Computed values

* Mo (Im3̄m), interstitial O paired with Cu substituting for Mo, 108-site supercell, pair distance 1.96 Å, no shared host neighbors, O coordinated to 5 Mo: r²SCAN shortest O-Mo distance 1.97 Å